DFT results

Hf6VSb2 (P-62m), at 3 GPa by BEEF-vdW -> N(E) within ~0.2 eV of EF 0.778 states/eV per atom